PBEsol+DMFT predicts that the (001) monoclinic Rh5Cr2 surface (C2/c, no. 15) (6.7 Å thick layer) has a largest screened d-shell local moment in the paramagnetic phase of 3.946 μ_B and a max. instantaneous d moment of 4.108 μ_B.

PBEsol+DMFT gives rhombohedral Al9PtMo2 (R3, no. 146) a largest screened d-shell local moment in the paramagnetic phase of 0.216 μ_B and a max. instantaneous d moment of 1.776 μ_B.

PBEsol+DMFT gives a substitutional chromium impurity at the aluminum site in tetragonal Al2NiO4 (I41/amd, no. 141) (1-in-8 replacement) a largest screened d-shell local moment in the paramagnetic phase of 2.954 μ_B and a max. instantaneous d moment of 3.108 μ_B.

PBEsol+DMFT predicts that trigonal Ag3Co5Ti2 (P3m1, no. 156) has a largest screened d-shell local moment in the paramagnetic phase of 1.494 μ_B and a max. instantaneous d moment of 1.828 μ_B.